First-principles data

* Al8Fe4La (space group P1, no. 1): DFT (r2SCAN) energy of formation -0.31 eV per atom
* zirconium(IV) carbonate (Zr(CO3)2) (space group Fdd2, no. 43): r2SCAN+rVV10 energy of formation -2.19 eV per atom
* Pd4Co2P (space group P4/mmm, no. 123): DFT (r2SCAN) energy of formation -0.20 eV per atom
* fluorite-type strontium bromide: DFT (r2SCAN) energy of formation -2.41 eV per atom [measured: SrBr2 (P4/n): formation enthalpy = -717.6 kJ/mol (298 K)]
* NbKSe2 (space group R3m, no. 160): r2SCAN+rVV10 energy of formation -1.20 eV per atom
* NiTeSe5 (space group P-1, no. 2): r2SCAN+rVV10 energy of formation -0.04 eV per atom
* CuFe2HfC2O4F12 (space group C2/c): r2SCAN+rVV10 energy of formation -2.46 eV per atom
* Ba2LaSc2AlO8 (space group Pmc21): DFT (r2SCAN) energy of formation -3.51 eV per atom